Simulation summary

AcGaTeO6 [P312, #149], wavelength: 1064
functional: crystal optics for second-harmonic generation (r²SCAN's bands, shifted to HSE06's gap)
Δn(1064 nm): 0.041
short-wavelength phase-matching limit of the SHG output: 401 nm

Li5Ti3Ge2B5O20 [C2, #5], wavelength: 1064
functional: crystal optics for second-harmonic generation (r²SCAN's bands, shifted to HSE06's gap)
Δn(1064 nm): 0.005

Rb2K(TeO3)F [Cm, #8], wavelength: 1064
functional: crystal optics for second-harmonic generation (r²SCAN's bands, shifted to HSE06's gap)
Δn(1064 nm): 0.044
short-wavelength phase-matching limit of the SHG output: 363 nm

KSnH3 [R3m, #160], wavelength: 1064
functional: crystal optics for second-harmonic generation (r²SCAN+rVV10's bands, shifted to HSE06's gap)
Δn(1064 nm): 0.058
short-wavelength phase-matching limit of the SHG output: 665 nm